{"compound": "orthorhombic tridymite (SiO2)", "space_group": "C2221", "method": "PBEsol+D3", "calculated band gap [eV]": 5.62, "measured": "SiO2 (phase not stated): band gap = 9.0 eV (indirect)"}